Relaxed structures from a DFT study of Au on Ga's site at the Ga core of the Lomer edge dislocation in GaAs (F-43m)

They can include metastable forms and reference structures, such as a clean host or a free molecule. Learned potentials proposed many of the starting structures, and made any amorphous part.

The defect in the dipole's cell (As280AuGa279, charge +1, net moment 1 μB), relaxed in r2SCAN:
560
Lattice="19.9079 -20.1493 -2.0116 19.9108 20.1493 1.9971 0 0 16.0337" pbc="T T T"
Ga 19.948 -18.003 -0.007
As 22.041 -16.562 -0.008
As 18.073 -16.511 -0.008
Ga 24.433 -12.284 -0.013
Ga 20.437 -12.246 -0.012
Ga 16.546 -12.142 -0.009
Ga 12.632 -11.979 -0.007
As 26.51 -10.881 -0.011
As 22.453 -10.813 -0.012
As 10.616 -10.674 -0.007
As 14.639 -10.678 -0.009
As 18.528 -10.747 -0.013
Ga 8.618 -6.698 0.004
Ga 12.608 -6.691 0.003
Ga 16.491 -6.555 -0.011
Ga 20.369 -6.477 -0.007
Ga 24.378 -6.468 -0.01
Ga 28.468 -6.376 -0.011
Ga 32.581 -6.377 -0.012
As 10.612 -5.403 0.031
As 6.721 -5.236 0.005
As 14.491 -5.21 -0.007
As 18.354 -5.037 -0.005
As 22.317 -5.027 -0.008
As 26.355 -4.975 -0.01
As 34.693 -4.975 -0.013
As 30.525 -4.854 -0.011
Ga 5.537 -0.82 0.005
Ga 15.683 -0.815 0.003
Ga 1.535 -0.742 0.001
Ga 19.694 -0.743 -0.006
Ga 23.729 -0.7 -0.009
Ga 37.322 -0.698 -0.014
Ga 27.82 -0.622 -0.01
Ga 33.233 -0.621 -0.012
Ga 9.379 -1.194 0.062
Ga 11.798 -1.168 0.156
As 19.551 -19.403 1.997
Ga 18.291 -15.095 1.996
Ga 22.254 -15.136 1.995
As 20.325 -13.667 1.995
As 24.343 -13.732 1.995
As 16.477 -13.519 1.996
Ga 18.529 -9.358 1.994
Ga 22.456 -9.369 1.995
Ga 26.5 -9.392 1.994
Ga 30.524 -9.398 1.993
Ga 10.616 -9.338 2
Ga 14.634 -9.342 2
As 8.598 -8.035 2.006
As 12.629 -8.029 2.005
As 16.574 -7.928 1.993
As 20.471 -7.901 1.996
As 24.463 -7.928 1.994
As 28.51 -7.874 1.993
Ga 10.605 -4.039 2.012
Ga 6.825 -3.871 2.007
Ga 14.392 -3.86 2.005
Ga 18.162 -3.625 1.998
Ga 22.132 -3.596 1.996
Ga 26.221 -3.52 1.994
Ga 34.828 -3.52 1.992
Ga 30.525 -3.36 1.993
As 8.776 -2.529 2.015
As 5.11 -2.216 2.005
As 16.111 -2.209 2.002
As 20.048 -2.147 1.998
As 24.058 -2.118 1.996
As 36.989 -2.117 1.99
As 28.223 -2.023 1.994
As 32.827 -2.023 1.992
Ga 8.176 1.923 2.01
Ga 13.05 1.939 2.014
Ga 4.05 2.103 2.005
Ga 17.181 2.105 2.001
Ga 21.192 2.145 1.996
Ga 25.13 2.204 1.995
Ga 35.923 2.206 1.99
Ga 28.793 2.68 1.993
Ga 32.26 2.681 1.992
As 10.614 3.116 2.004
As 6.236 3.475 2.004
As 14.997 3.479 2.005
As 19.099 3.586 1.998
As 23.068 3.635 1.996
As 26.77 3.931 1.994
As 34.282 3.933 1.991
As 30.526 4.277 1.993
Ga 8.599 7.725 2
Ga 12.632 7.726 2
Ga 16.706 7.865 1.995
Ga 20.7 7.897 1.995
Ga 24.595 8.003 1.992
Ga 28.511 8.169 1.992
As 10.616 9.247 2
As 14.63 9.268 1.999
As 18.686 9.333 1.996
As 22.608 9.392 1.994
As 26.502 9.467 1.99
Ga 24.633 13.575 1.996
Ga 16.762 13.68 1.998
Ga 20.768 13.668 1.997
As 18.822 15.121 1.997
As 22.783 15.108 1.997
As 12.432 -2.528 2.055
Ga 19.948 -18.002 4.001
As 22.04 -16.56 4
As 18.072 -16.51 4.001
Ga 24.434 -12.284 4.003
Ga 20.439 -12.247 4.002
Ga 16.55 -12.147 4.003
Ga 12.633 -11.982 4.003
As 26.51 -10.881 3.999
As 22.454 -10.813 4.001
As 10.616 -10.679 4.004
As 14.643 -10.686 4.003
As 18.53 -10.749 4.002
Ga 8.621 -6.69 4.005
Ga 12.599 -6.68 4.003
Ga 16.499 -6.566 4.002
Ga 20.369 -6.477 4
Ga 24.378 -6.468 3.999
Ga 28.468 -6.376 3.998
Ga 32.581 -6.377 3.997
As 10.605 -5.383 4.004
As 6.716 -5.237 4.005
As 14.504 -5.228 4.003
As 18.354 -5.038 4.001
As 22.318 -5.027 4
As 26.356 -4.974 3.998
As 34.692 -4.975 3.996
As 30.524 -4.853 3.997
Ga 9.385 -1.233 4.005
Ga 11.817 -1.221 4.005
Ga 5.541 -0.82 4.007
Ga 15.674 -0.813 4.002
Ga 1.533 -0.743 4.008
Ga 19.693 -0.741 4.001
Ga 23.729 -0.699 4
Ga 37.32 -0.698 3.995
Ga 27.82 -0.621 3.998
Ga 33.231 -0.62 3.996
As 7.738 0.532 4.006
As 13.475 0.537 4.003
As 3.67 0.698 4.008
As 17.553 0.698 4.001
As 21.586 0.745 4
As 25.623 0.817 4
As 35.428 0.819 3.994
As 29.283 1.344 3.998
As 31.77 1.345 3.997
Ga 10.613 4.647 4.005
Ga 6.4 4.921 4.006
Ga 14.832 4.928 4.003
Ga 18.885 5.01 4.001
Ga 22.85 5.051 3.999
Ga 26.68 5.304 3.997
Ga 34.373 5.305 3.995
Ga 30.527 5.577 3.996
As 8.579 6.221 4.005
As 12.65 6.221 4.004
As 16.798 6.418 4.003
As 20.814 6.476 4.001
As 24.664 6.627 3.996
As 28.517 6.835 3.996
As 32.536 6.837 3.995
Ga 14.64 10.758 4.003
Ga 18.682 10.777 4.002
Ga 22.604 10.782 3.999
Ga 26.504 10.802 4
As 16.676 12.22 4.003
As 20.666 12.245 4.001
As 24.558 12.208 4
As 12.629 12.276 4.004
Ga 22.971 16.52 4.002
Ga 19.007 16.552 4.002
As 21.088 18.001 4.001
As 19.553 -19.402 6.005
Ga 18.294 -15.096 6.007
Ga 22.26 -15.14 6.007
As 20.329 -13.67 6.007
As 24.352 -13.742 6.008
As 16.479 -13.52 6.009
Ga 18.529 -9.357 6.009
Ga 22.455 -9.367 6.004
Ga 26.5 -9.391 6.003
Ga 30.524 -9.398 6.002
Ga 10.616 -9.338 6.008
Ga 14.633 -9.341 6.005
As 8.598 -8.036 6.004
As 12.629 -8.029 6.001
As 16.574 -7.928 6.011
As 20.47 -7.899 6.005
As 24.463 -7.928 6.003
As 28.511 -7.873 6.002
Ga 10.606 -4.039 5.996
Ga 6.825 -3.871 6.003
Ga 14.392 -3.86 6.001
Ga 18.162 -3.624 6.004
Ga 22.132 -3.596 6.003
Ga 26.221 -3.519 6.002
Ga 34.828 -3.52 6
Ga 30.525 -3.36 6.001
As 8.776 -2.529 5.994
As 12.432 -2.529 5.954
As 5.11 -2.216 6.009
As 16.111 -2.209 6.002
As 20.048 -2.147 6.004
As 24.058 -2.117 6.004
As 36.989 -2.117 5.999
As 28.223 -2.023 6.002
As 32.827 -2.023 6.001
Ga 8.176 1.923 6.001
Ga 13.049 1.939 5.992
Ga 4.049 2.103 6.01
Ga 17.181 2.105 6.002
Ga 21.193 2.146 6.004
Ga 25.13 2.205 6.004
Ga 35.923 2.207 5.999
Ga 28.794 2.682 6.002
Ga 32.26 2.682 6.001
As 10.614 3.116 6.005
As 6.236 3.475 6.008
As 14.997 3.479 6.002
As 19.099 3.587 6.005
As 23.069 3.637 6.005
As 26.77 3.932 6.002
As 34.282 3.934 6
As 30.526 4.279 6.001
Ga 8.6 7.725 6.009
Ga 12.632 7.726 6.007
Ga 16.706 7.865 6.01
Ga 20.699 7.896 6.006
Ga 24.59 7.998 6.003
Ga 28.51 8.166 6.002
As 10.616 9.247 6.009
As 14.629 9.268 6.008
As 18.685 9.333 6.009
As 22.607 9.391 6.005
As 26.498 9.459 6.003
Ga 24.632 13.576 6.003
Ga 16.761 13.68 6.008
Ga 20.766 13.668 6.006
As 18.82 15.121 6.006
As 22.779 15.107 6.005
Ga 9.379 -1.193 7.947
Ga 11.799 -1.169 7.854
Ga 19.957 -18.003 8.01
As 22.054 -16.567 8.011
As 18.079 -16.513 8.011
Ga 24.434 -12.284 8.009
Ga 20.438 -12.245 8.012
Ga 16.546 -12.142 8.013
Ga 12.632 -11.979 8.013
As 26.511 -10.882 8.007
As 22.454 -10.812 8.009
As 10.616 -10.674 8.015
As 14.639 -10.678 8.014
As 18.528 -10.747 8.016
Ga 8.618 -6.698 8.005
Ga 12.609 -6.691 8.003
Ga 16.492 -6.555 8.015
Ga 20.368 -6.476 8.008
Ga 24.378 -6.468 8.007
Ga 28.468 -6.376 8.006
Ga 32.581 -6.376 8.005
As 10.612 -5.404 7.977
As 6.722 -5.235 8.006
As 14.491 -5.211 8.013
As 18.353 -5.037 8.008
As 22.317 -5.027 8.008
As 26.356 -4.974 8.006
As 34.693 -4.974 8.005
As 30.525 -4.853 8.006
Ga 5.537 -0.82 8.008
Ga 15.683 -0.815 8.001
Ga 1.535 -0.742 8.015
Ga 19.694 -0.742 8.007
Ga 23.729 -0.699 8.008
Ga 37.322 -0.698 8.003
Ga 27.82 -0.621 8.006
Ga 33.232 -0.62 8.005
As 7.724 0.547 8.008
As 13.487 0.544 7.986
As 3.67 0.7 8.015
As 17.556 0.7 8.005
As 21.586 0.745 8.008
As 25.623 0.817 8.008
As 35.43 0.819 8.003
As 29.284 1.343 8.006
As 31.77 1.345 8.005
Ga 10.619 4.648 8.003
Ga 6.411 4.906 8.02
Ga 14.823 4.906 8.014
Ga 18.882 5.007 8.01
Ga 22.849 5.05 8.01
Ga 26.68 5.303 8.008
Ga 34.375 5.305 8.005
Ga 30.527 5.577 8.006
As 8.583 6.218 8.014
As 12.652 6.219 8.011
As 16.79 6.405 8.015
As 20.812 6.474 8.011
As 24.664 6.627 8.01
As 28.517 6.835 8.008
As 32.537 6.837 8.006
Ga 14.64 10.757 8.013
Ga 18.682 10.779 8.013
Ga 22.604 10.783 8.01
Ga 26.504 10.802 8.006
As 16.676 12.22 8.012
As 20.666 12.246 8.011
As 24.558 12.209 8.008
As 12.629 12.276 8.013
Ga 22.971 16.52 8.008
Ga 19.007 16.552 8.01
As 21.088 18.001 8.009
As 12.367 -2.477 9.798
As 8.803 -2.558 9.924
As 19.575 -19.406 10.014
Ga 18.294 -15.096 10.014
Ga 22.261 -15.14 10.013
As 20.33 -13.672 10.014
As 24.352 -13.74 10.012
As 16.478 -13.52 10.016
Ga 22.454 -9.366 10.012
Ga 26.5 -9.391 10.011
Ga 30.524 -9.398 10.01
Ga 10.617 -9.332 10.019
Ga 14.627 -9.332 10.017
Ga 18.522 -9.349 10.019
As 8.606 -8.017 10.022
As 12.625 -8.013 10.018
As 16.565 -7.915 10.024
As 20.468 -7.898 10.013
As 24.462 -7.928 10.011
As 28.51 -7.873 10.01
Ga 10.62 -4.079 9.976
Ga 6.814 -3.878 10.01
Ga 14.352 -3.811 9.999
Ga 18.159 -3.628 10.011
Ga 22.129 -3.597 10.011
Ga 26.22 -3.52 10.01
Ga 34.831 -3.519 10.009
Ga 30.526 -3.36 10.01
As 5.118 -2.209 10.018
As 16.111 -2.204 10.007
As 20.044 -2.147 10.011
As 24.057 -2.118 10.012
As 36.995 -2.116 10.008
As 28.223 -2.023 10.01
As 32.829 -2.022 10.009
Ga 8.227 1.91 10.011
Ga 13.022 1.884 10.004
Ga 4.07 2.1 10.019
Ga 17.176 2.097 10.011
Ga 21.191 2.143 10.012
Ga 25.13 2.204 10.013
Ga 35.928 2.206 10.007
Ga 28.795 2.68 10.011
Ga 32.262 2.681 10.009
As 10.624 3.119 10.009
As 14.977 3.446 10.021
As 6.265 3.454 10.027
As 19.095 3.582 10.014
As 23.067 3.634 10.014
As 26.771 3.93 10.011
As 34.285 3.932 10.009
As 30.528 4.277 10.01
Ga 8.602 7.724 10.017
Ga 12.632 7.723 10.017
Ga 16.705 7.861 10.017
Ga 20.699 7.896 10.015
Ga 24.594 8.003 10.014
Ga 28.511 8.169 10.012
As 10.617 9.246 10.017
As 14.629 9.265 10.017
As 18.684 9.331 10.016
As 22.607 9.392 10.014
As 26.502 9.467 10.015
Ga 24.634 13.576 10.011
Ga 16.762 13.68 10.016
Ga 20.768 13.669 10.015
As 18.822 15.122 10.015
As 22.783 15.108 10.013
Ga 19.957 -18.003 12.018
As 22.054 -16.568 12.015
As 18.079 -16.513 12.017
Ga 24.434 -12.284 12.015
Ga 20.439 -12.246 12.017
Ga 16.546 -12.143 12.019
Ga 12.632 -11.98 12.02
As 26.511 -10.882 12.015
As 22.454 -10.812 12.015
As 10.616 -10.675 12.021
As 14.638 -10.679 12.019
As 18.528 -10.749 12.018
Ga 8.639 -6.669 12.022
Ga 12.605 -6.669 12.02
Ga 16.468 -6.525 12.019
Ga 20.364 -6.475 12.017
Ga 24.375 -6.467 12.015
Ga 28.467 -6.376 12.014
Ga 32.581 -6.376 12.013
As 10.625 -5.347 12.021
As 6.728 -5.223 12.022
As 14.466 -5.163 12.02
As 18.349 -5.032 12.018
As 22.314 -5.026 12.016
As 26.354 -4.974 12.015
As 34.694 -4.975 12.013
As 30.525 -4.854 12.014
Ga 9.319 -1.491 12.021
Au 12.015 -1.521 12.021
Ga 5.602 -0.836 12.024
Ga 15.711 -0.833 12.019
Ga 1.564 -0.745 12.025
Ga 19.699 -0.747 12.018
Ga 23.73 -0.7 12.016
Ga 37.334 -0.699 12.012
Ga 27.821 -0.622 12.015
Ga 33.237 -0.62 12.013
As 7.897 0.495 12.023
As 13.513 0.514 12.02
As 3.725 0.692 12.024
As 17.567 0.702 12.018
As 21.588 0.745 12.017
As 25.624 0.816 12.017
As 35.438 0.817 12.011
As 29.286 1.342 12.014
As 31.773 1.344 12.013
Ga 10.619 4.643 12.021
Ga 6.411 4.91 12.023
Ga 14.822 4.9 12.02
Ga 18.881 5.005 12.018
Ga 22.849 5.049 12.018
Ga 26.68 5.303 12.015
Ga 34.375 5.304 12.013
Ga 30.528 5.576 12.014
As 8.585 6.217 12.022
As 12.651 6.215 12.021
As 16.788 6.402 12.02
As 20.811 6.472 12.018
As 24.664 6.626 12.017
As 28.517 6.834 12.015
As 32.537 6.836 12.013
Ga 14.64 10.757 12.02
Ga 18.683 10.778 12.019
Ga 22.607 10.785 12.018
Ga 26.513 10.813 12.019
As 16.677 12.219 12.02
As 20.668 12.246 12.018
As 24.562 12.213 12.017
As 12.63 12.276 12.021
Ga 22.975 16.518 12.018
Ga 19.012 16.552 12.019
As 21.096 18.003 12.018
As 19.553 -19.403 14.022
Ga 18.294 -15.096 14.021
Ga 22.26 -15.141 14.019
As 20.33 -13.672 14.019
As 24.352 -13.742 14.016
As 16.478 -13.52 14.022
Ga 22.453 -9.366 14.019
Ga 26.499 -9.391 14.018
Ga 30.524 -9.398 14.018
Ga 10.617 -9.332 14.023
Ga 14.627 -9.332 14.021
Ga 18.521 -9.349 14.017
As 8.606 -8.017 14.021
As 12.625 -8.013 14.021
As 16.565 -7.915 14.014
As 20.468 -7.897 14.021
As 24.462 -7.928 14.019
As 28.51 -7.873 14.018
Ga 6.813 -3.878 14.034
Ga 14.351 -3.81 14.04
Ga 18.159 -3.628 14.025
Ga 22.129 -3.597 14.022
Ga 26.22 -3.52 14.019
Ga 34.831 -3.52 14.017
Ga 30.526 -3.361 14.018
As 5.118 -2.209 14.029
As 16.111 -2.204 14.031
As 20.044 -2.148 14.024
As 24.056 -2.118 14.021
As 36.995 -2.117 14.015
As 28.223 -2.024 14.019
As 32.829 -2.023 14.017
Ga 8.227 1.91 14.035
Ga 13.023 1.884 14.036
Ga 4.07 2.1 14.03
Ga 17.176 2.097 14.026
Ga 21.191 2.143 14.022
Ga 25.13 2.203 14.021
Ga 35.928 2.206 14.015
Ga 28.795 2.68 14.018
Ga 32.262 2.681 14.018
As 10.624 3.119 14.034
As 14.978 3.447 14.019
As 6.265 3.454 14.019
As 19.095 3.582 14.023
As 23.067 3.634 14.021
As 26.771 3.93 14.019
As 34.285 3.931 14.017
As 30.528 4.277 14.018
Ga 8.602 7.724 14.026
Ga 12.632 7.723 14.025
Ga 16.705 7.861 14.022
Ga 20.699 7.896 14.021
Ga 24.594 8.003 14.02
Ga 28.511 8.168 14.019
As 10.617 9.246 14.025
As 14.629 9.265 14.024
As 18.685 9.331 14.022
As 22.608 9.391 14.02
As 26.502 9.465 14.019
Ga 24.639 13.581 14.02
Ga 16.763 13.68 14.024
Ga 20.769 13.668 14.022
As 18.823 15.121 14.022
As 22.784 15.108 14.021
Ga 10.619 -4.078 14.065
As 8.802 -2.558 14.118
As 12.366 -2.475 14.244
As 7.724 0.547 16.038
As 3.67 0.7 16.034
As 17.556 0.7 16.031
As 21.586 0.744 16.026
As 25.623 0.816 16.025
As 35.43 0.818 16.019
As 29.284 1.343 16.023
As 31.77 1.344 16.022
Ga 10.619 4.648 16.039
Ga 6.411 4.906 16.026
Ga 14.823 4.906 16.026
Ga 18.882 5.006 16.026
Ga 22.849 5.05 16.025
Ga 26.68 5.303 16.023
Ga 34.374 5.304 16.021
Ga 30.527 5.576 16.022
As 8.583 6.218 16.03
As 12.652 6.219 16.03
As 16.79 6.405 16.024
As 20.812 6.473 16.025
As 24.664 6.626 16.023
As 28.517 6.834 16.023
As 32.537 6.836 16.021
Ga 14.64 10.757 16.028
Ga 18.683 10.778 16.026
Ga 22.607 10.785 16.023
Ga 26.513 10.813 16.02
As 16.677 12.219 16.027
As 20.668 12.246 16.026
As 24.562 12.213 16.023
As 12.63 12.276 16.029
Ga 22.975 16.518 16.025
Ga 19.011 16.552 16.027
As 21.096 18.003 16.025
As 13.487 0.544 16.054
